formula & system & method & remark & impurity-induced excess boundary resistance (resistance × area) [fΩ m²] & AR [fΩ m²] & mean reflection coefficient for electrons [%] & Landauer conductance per unit cross-sectional area [×10¹⁵ S/m²] \\
\hline
Cl solutes at the symmetric Σ3 (111)[1-10] tilt boundary in bcc Mo & replacing Mo, 2.91 solute atoms per nm² & LAK + Landauer transport & the same calculation in r2SCAN missed its lab check on pure metals' clean boundaries; the solute changed the boundary's structure; may not be converged & 0.248 & 1.06 & 55.1 & 0.5220 \\
asymmetric high-angle Σ27 GB in fcc Cu (35.4°) with (1 -4 1) and (-11 -4 5) terminating planes and interstitial O & number 30 of 91 candidate sites, most stable first, ranked by a machine-learned force field, solute areal density 1.23 nm⁻² & LAK + Landauer transport & the same calculation in r2SCAN missed its lab check on pure metals' clean boundaries & 0.154 & 0.326 & 26.9 & 0.8253 \\
B solute at the (10-13)[1-210] STGB in hcp Ru & interstitial segregant, 1.5 atoms/nm² of boundary & LAK + Landauer transport & the same calculation in r2SCAN missed its lab check on pure metals' clean boundaries; may not be converged & 0.014 & 0.332 & 37.0 & 1.115 \\